DFT results

Compound; Space group; Theory; Result
B33 PdZr; -; r2SCAN meta-GGA; "elastic constant C11 169 GPa; elastic constant C12 102 GPa; elastic constant C13 138 GPa; elastic constant C22 228 GPa; elastic constant C23 125 GPa; elastic constant C33 219 GPa"
Nb₃O₂₄P₆Ti; P1; r²SCAN+U; "elastic constant C11 155 GPa; elastic constant C12 55.4 GPa; elastic constant C13 58.4 GPa; elastic constant C22 154 GPa; elastic constant C23 57.7 GPa; elastic constant C33 68.2 GPa"
Ga₂MgO₆Ti; R3; r2SCAN meta-GGA; elastic constant C15 7.2 GPa
Ag₂BaGa₅; Immm; r2SCAN meta-GGA; "elastic constant C11 72.7 GPa; elastic constant C12 47.6 GPa; elastic constant C13 40.3 GPa; elastic constant C22 118 GPa; elastic constant C23 36.8 GPa; elastic constant C33 102 GPa"